Calculated properties

formula, space group, method, volume [A^3/atom]
tetragonal NbFe2Pd, P4/mmm, r2SCAN, 13.8
tetragonal AgHgInF6, P42nm, r2SCAN, 16.1